Calculated properties

HSE12 gives a (100)-oriented surface of RbCaCl₃ (space group P4/mbm) (3.7 Å film) a computed lowest direct band-gap energy E_dir of 5.947 eV.
r2SCAN+D3(BJ)-ATM predicts that Cs2SrZn2S4 (space group C2/m) has a cell volume per atom of 27.6 Å³/atom.
LDA predicts that a (010)-oriented surface of CsRb₄F₅ (space group C2/m) (8.0 Å film) has an ionization potential of 5.09 eV.
SOGGA predicts that Sc₄AuGa₃ (space group P4/mmm) (remark: doubtful: it includes the strain energy of another functional's geometry) has a formation energy of -0.68 eV atom⁻¹.